- gaseous N2H4, name: hydrazine: G0W0@ωB97X-D3(BJ)//ωB97X-D3(BJ) (remark: not checked against measurements) binding energy of occupied level 4, counted from the highest, with levels of like energy grouped 24.7 eV, binding energy of occupied level 5, counted from the highest, with levels of like energy grouped 29.9 eV
- gaseous SiO, name: silicon monoxide: G0W0@ωB97X-D3(BJ)//ωB97X-D3(BJ) (remark: not checked against measurements) binding energy of occupied level 4, counted from the highest, with levels of like energy grouped 29.5 eV